Simulation summary

formula	symmetry	theory	net spin moment [μB per atom]
RhSbAs	P2_1/c	r2SCAN	0.00
In5Te6	C2/m	r2SCAN+rVV10	0.00